First-principles data

YAuF6 (space group P4/mmm)
functional: DFT-r2SCAN
density ρ: 4.78 g/cm³
ΔE vs. competing phases: 102 meV per atom
cohesive energy of the solid: 4.33 eV per atom

Cu6O13Rb7 (space group Cmcm, orthorhombic)
functional: r²SCAN+U
density ρ: 3.79 g/cm³
ΔE vs. competing phases: 62 meV per atom

Ba6Ca3N2Sb2Si (space group P-3m1, trigonal)
functional: r²SCAN+rVV10
density ρ: 4.84 g/cm³
ΔE vs. competing phases: 111 meV per atom
cohesive energy of the solid: 3.73 eV per atom
electronic DOS g(EF): 0.33 per eV per atom

Ga3O6Zr (space group R-3m, rhombohedral)
functional: DFT-r2SCAN
density ρ: 5.20 g/cm³
ΔE vs. competing phases: 260 meV per atom
cohesive energy of the solid: 5.39 eV per atom
electronic DOS g(EF): 0.21 per eV per atom

CuTi2SbO6 (space group P-1)
functional: r²SCAN+rVV10
density ρ: 5.49 g/cm³
ΔE vs. competing phases: 99 meV per atom
cohesive energy of the solid: 5.79 eV per atom
electronic DOS g(EF): 0.05 per eV per atom

GaPdS3 (space group R-3m, rhombohedral)
functional: r²SCAN+rVV10
density ρ: 4.76 g/cm³
ΔE vs. competing phases: 120 meV per atom
cohesive energy of the solid: 3.83 eV per atom
electronic DOS g(EF): 0.22 per eV per atom

CFeSc (space group P42/mmc, tetragonal)
functional: DFT-r2SCAN
density ρ: 4.62 g/cm³
ΔE vs. competing phases: 137 meV per atom
electronic DOS g(EF): 0.44 per eV per atom

AgOPt3 (space group Pmmm, orthorhombic)
functional: DFT-r2SCAN
density ρ: 15.76 g/cm³
ΔE vs. competing phases: 123 meV per atom
cohesive energy of the solid: 4.66 eV per atom
electronic DOS g(EF): 1.08 per eV per atom

N5Nb2SrTi (space group C2/m, monoclinic)
functional: DFT-r2SCAN
density ρ: 5.48 g/cm³
cohesive energy of the solid: 6.18 eV per atom
electronic DOS g(EF): 0.168 per eV per atom

La3SbSi3 (space group P4/mmm, tetragonal)
functional: DFT-r2SCAN
density ρ: 4.98 g/cm³
ΔE vs. competing phases: 255 meV per atom
cohesive energy of the solid: 4.78 eV per atom
electronic DOS g(EF): 0.50 per eV per atom

IrV2O7 (space group Cmmm)
functional: r²SCAN+rVV10
density ρ: 3.27 g/cm³
cohesive energy of the solid: 5.67 eV per atom
electronic DOS g(EF): 0.176 per eV per atom

Co2CuHK2S4 (space group Aem2, orthorhombic)
functional: DFT-r2SCAN
density ρ: 3.34 g/cm³
ΔE vs. competing phases: 49 meV per atom
cohesive energy of the solid: 3.62 eV per atom

AuTaO4 (space group C2/c)
functional: r²SCAN+rVV10
density ρ: 9.50 g/cm³
ΔE vs. competing phases: 65 meV per atom
cohesive energy of the solid: 5.76 eV per atom

AgCuF12GeK4 (space group I41md, tetragonal)
functional: r²SCAN+U
density ρ: 3.47 g/cm³
ΔE vs. competing phases: 25 meV per atom

HfZn (space group Pm-3m, cubic), no spin
functional: DFT-r2SCAN
density ρ: 11.48 g/cm³
cohesive energy of the solid: 4.15 eV per atom
electronic DOS g(EF): 0.232 per eV per atom

GaLaO6Te (space group P-31c, trigonal)
functional: DFT-r2SCAN
density ρ: 5.96 g/cm³
cohesive energy of the solid: 5.14 eV per atom

Na2Si2O5·10H2O (space group C2, monoclinic), no spin
functional: r²SCAN+rVV10
density ρ: 1.92 g/cm³
cohesive energy of the solid: 4.04 eV per atom

Ag3Sb2Y (space group P4/nmm, tetragonal)
functional: r²SCAN+rVV10
density ρ: 8.31 g/cm³
cohesive energy of the solid: 3.71 eV per atom
electronic DOS g(EF): 0.183 per eV per atom

Hg2Te (space group Cmcm, orthorhombic)
functional: r²SCAN+rVV10
density ρ: 9.62 g/cm³
ΔE vs. competing phases: 70 meV per atom
cohesive energy of the solid: 1.37 eV per atom

BiW (space group P4/nmm, tetragonal)
functional: r²SCAN+rVV10
density ρ: 13.34 g/cm³
ΔE vs. competing phases: 59 meV per atom
cohesive energy of the solid: 5.41 eV per atom
electronic DOS g(EF): 0.44 per eV per atom

B4BeNb2SiV5 (space group P4/mcc, tetragonal)
functional: DFT-r2SCAN
density ρ: 6.03 g/cm³
ΔE vs. competing phases: 129 meV per atom
cohesive energy of the solid: 6.00 eV per atom
electronic DOS g(EF): 0.42 per eV per atom

Fe2GeW4 (space group P4/nmm, tetragonal)
functional: DFT-r2SCAN
density ρ: 14.98 g/cm³
ΔE vs. competing phases: 60 meV per atom
cohesive energy of the solid: 6.41 eV per atom
electronic DOS g(EF): 0.47 per eV per atom

Bi2HfS5 (space group Pnma, orthorhombic), no spin
functional: r²SCAN+rVV10
density ρ: 7.26 g/cm³
cohesive energy of the solid: 4.33 eV per atom

Ba5Sb4 (space group Cmce, orthorhombic)
functional: r²SCAN+rVV10
density ρ: 5.32 g/cm³
ΔE vs. competing phases: -38 meV per atom
cohesive energy of the solid: 3.79 eV per atom
expt.: Ba5Sb4 (Gd5Si4 type, Pnma): density 5.37 g/cm³ (X-ray density, X-ray diffraction)